Calculations on the Sc-Li-Cu-Zn compound Sc$_{4}$LiCu$_{2}$Zn (space group R$\bar{3}$m, No. 166) with r2SCAN yield a DOS near E$_{F}$ (about ±0.2 eV) of 0.799 states/eV per atom, a Hill-averaged shear modulus G$_{H}$ of 36.25 GPa, a VRH Young's modulus of 93.57 GPa, an elastic stiffness coefficient c$_{11}$ of 130.2 GPa, an elastic stiffness coefficient c$_{12}$ of 51.66 GPa and an elastic stiffness coefficient c$_{13}$ of 44.20 GPa.

With WC, we obtain for BaScAgSe3 (space group P21/m) (+1.6% biaxial strain in the (001) plane) an electron effective mass of 0.56 m_e.

With PBEsol, we obtain for cobalt tin fluoride (CoSnF$_{6}$) (space group I4/m, No. 87) (magnetic moments reversed on every other (101) plane) a net magnetic moment μ of 0.00 μ_B/atom.

Calculations on Na$_{4}$Y$_{2}$ScInS$_{8}$ (space group C2/m, No. 12) (biaxial ε$_{∥}$ = +2%, (100) plane) with Hartree-Fock yield a median of the energy distribution of optical transitions of 13.68 eV.

Calculations on Pb$_{4}$SSe$_{2}$Te (space group C2/m, No. 12) ((001) biaxial strain, ε$_{∥}$ = +1.5%, ε$_{⊥}$ = 0) with r2SCAN yield a mean NN distance of 3.097 Å, a minimum first-shell distance around S of 3.071 Å and a longest S bond length in the first coordination shell of 3.081 Å.

With LDA, we obtain for 1T-silicon ditelluride (uniaxially strained by +1.5% along [11$\bar{2}$0]) a DOS near E$_{F}$ (about ±0.2 eV) of 0.467 states/eV per atom and an average electron speed at the Fermi level of 5.171 10⁵ m/s.

Calculations on sodium tungsten oxide (Na$_{4}$WO$_{5}$) (space group I4, No. 79) with DD-PBE0 yield a theoretical lowest direct bandgap of 6.879 eV.

With r2SCAN, we obtain for the Ni-Ru compound NiRu (space group Pm$\bar{3}$m, No. 221) a DOS near E$_{F}$ (about ±0.2 eV) of 1.073 states/eV per atom and an average electron speed at the Fermi level of 4.646 10⁵ m/s.

With PET-MAD-S 1.6 (machine-learned potential), we obtain for gold indium antimonide (Au$_{6}$InSb) (space group Pmm2, No. 25) (remark: doubtful: it relaxed to a cell whose proportions differ from the given one's by over 8%) a mean atomic volume of 19.2 Å³/atom.

With LDA, we obtain for CaGe$_{2}$S$_{3}$ (space group I4/mmm, No. 139) (in the CaSn$_{2}$S$_{3}$ lattice) a theoretical lowest direct bandgap of 0.748 eV.

With r2SCAN, we obtain for rubidium thallium arsenide (Rb$_{2}$TlAs) (space group Amm2, No. 38) a harmonic mean of the directional hole effective masses of 0.744 m_e, a Hill-averaged shear modulus G$_{H}$ of 7.08 GPa, a VRH Young's modulus of 18.47 GPa, a Poisson's ratio ν$_{H}$ in the Hill approximation of 0.304 and a v$_{L}$ (polycrystal) of 2.322 km s⁻¹.

With WC, we obtain for the Sc-Hf-Fe compound ScHf$_{4}$Fe$_{5}$ (space group P4/mmm, No. 123) a DOS near E$_{F}$ (about ±0.2 eV) of 0.396 states/eV per atom.